| compound | symmetry | system | method | cubic forces at classical thermal displacements percent of harmonic | four phonon percent of heat carrying phonons scattering | tunnelling percent of conductivity |
|---|---|---|---|---|---|---|
| CaNbO3 | Pnma | at 300 K | r²SCAN | 16 | 8 | 9 |